DFT results

[r2SCAN meta-GGA] CuNb2S5O (space group P1), +4.5% uniaxial strain along [010] (remark: doubtful: two programs disagree under PBEsol): shortest O–X distance (X in the first shell) = 1.849 angstrom
[HSE06 hybrid DFT] Zn₄Cd₂MgO₇ (space group Cm): shortest O–X distance (X in the first shell) = 2.067 angstrom, maximum first-shell O–neighbour separation r_max = 2.328 angstrom
[HSE06 hybrid DFT] AlAsO4 (space group I-4), +3% biaxial strain in the (001) plane (remark: doubtful: two programs disagree under PBEsol): shortest O–X distance (X in the first shell) = 1.675 angstrom
[r2SCAN+rVV10] MoTlOCl4 (space group C2): shortest O–X distance (X in the first shell) = 1.689 angstrom, maximum first-shell O–neighbour separation r_max = 1.689 angstrom
[HSE06 hybrid DFT] rhombohedral FeBiO₃ (space group R3c), -1% biaxial strain in the (0001) plane (remark: doubtful: two programs disagree under PBEsol): shortest O–X distance (X in the first shell) = 1.937 angstrom
[r2SCAN meta-GGA] monoclinic HfO₂: shortest O–X distance (X in the first shell) = 2.041 angstrom, maximum first-shell O–neighbour separation r_max = 2.247 angstrom
[HSE06 hybrid DFT] huanzalaite (WMgO₄): shortest O–X distance (X in the first shell) = 1.781 angstrom, maximum first-shell O–neighbour separation r_max = 2.130 angstrom
[r2SCAN+D3(BJ)] SO₃ (space group P2₁/c): shortest O–X distance (X in the first shell) = 1.407 angstrom, maximum first-shell O–neighbour separation r_max = 1.631 angstrom
[r2SCAN meta-GGA] wolframite-type MoMgO₄: shortest O–X distance (X in the first shell) = 1.777 angstrom, maximum first-shell O–neighbour separation r_max = 2.180 angstrom
[HSE06 hybrid DFT] thortveitite-type Co₂As₂O₇, at 5 GPa (remark: doubtful: two programs disagree under PBEsol): shortest O–X distance (X in the first shell) = 1.666 angstrom, maximum first-shell O–neighbour separation r_max = 1.696 angstrom
[r2SCAN meta-GGA] LiO (space group C2/m): shortest O–X distance (X in the first shell) = 1.516 angstrom, maximum first-shell O–neighbour separation r_max = 1.516 angstrom
[r2SCAN meta-GGA] MgHgO2 (space group R-3m), -1.2% uniaxial strain along [0001] (remark: doubtful: two programs disagree under PBEsol): shortest O–X distance (X in the first shell) = 1.985 angstrom